Within DFT (PBEsol), Co<sub>2</sub>ZrGe<sub>2</sub> in I4/mmm (remark: without LO-TO splitting) is found to have a highest optical phonon frequency at Γ of 337 1/cm.

LiTl<sub>2</sub>TiCl<sub>6</sub> in R-3 was studied in DFT (PBEsol) (remark: without LO-TO splitting), where its highest optical phonon frequency at Γ equals 314 1/cm.

La<sub>6</sub>Al<sub>7</sub> in R-3m was studied in DFT (PBEsol) (remark: without LO-TO splitting), where its highest optical phonon frequency at Γ equals 293 1/cm.

Sc6Ga2N in Fm-3m was studied in DFT (PBEsol) (remark: without LO-TO splitting), where its highest optical phonon frequency at Γ equals 525 1/cm.

Tl<sub>5</sub>Cl<sub>3</sub>Br<sub>2</sub> in C2/m was studied in PET-OMat-S (machine-learned potential) (remark: without LO-TO splitting), where its highest optical phonon frequency at Γ equals 138 1/cm.

Mn2FeCo in R3m was studied in MACE-MPA-0 (machine-learned potential) (remark: without LO-TO splitting), where its highest optical phonon frequency at Γ equals 201 1/cm.

Ti<sub>3</sub>Rh<sub>2</sub>Pd in P4/mmm was studied in MACE-MPA-0 (machine-learned potential) (remark: without LO-TO splitting), where its highest optical phonon frequency at Γ equals 258 1/cm.

In3AlAs2Sb2 in P3m1 was studied in DFT (PBEsol) (remark: without LO-TO splitting), where its highest optical phonon frequency at Γ equals 325 1/cm.

Ca<sub>4</sub>BiTe<sub>2</sub>I in I4/mmm was studied in PET-MAD-S 1.6 (machine-learned potential) (remark: without LO-TO splitting), where its highest optical phonon frequency at Γ equals 176 1/cm.

GaAlNP in Pmc2<sub>1</sub> was studied in DFT (PBEsol) (remark: without LO-TO splitting), where its highest optical phonon frequency at Γ equals 692 1/cm.

Within PET-MAD-S 1.6 (machine-learned potential), LaRhNP in P4/nmm (remark: without LO-TO splitting) is found to have a highest optical phonon frequency at Γ of 794 1/cm.

NbNi<sub>2</sub>Si<sub>2</sub> in I4/mmm was studied in DFT (PBEsol) (remark: without LO-TO splitting), where its highest optical phonon frequency at Γ equals 553 1/cm.